We ran HSE06 on an ordered ZnSe0.875S0.125(100) slab (space group No. 216) (terminated by a half layer of Zn, with Se3S beneath, from the bulk band edges) and found that its E_vac − E_CBM is 3.5 eV. We ran r²SCAN+U on the (011) surface of Pb2CrF7 (space group P21/c) (ending in F over F, F, Cr, F, Pb and F, from the bulk band edges) and found that its E_vac − E_CBM is 3.7 eV.